DFT results

BaBiCl5 (No. 15), NSP calculation
functional: HSEsol
average volume per atom: 36 Å³/atom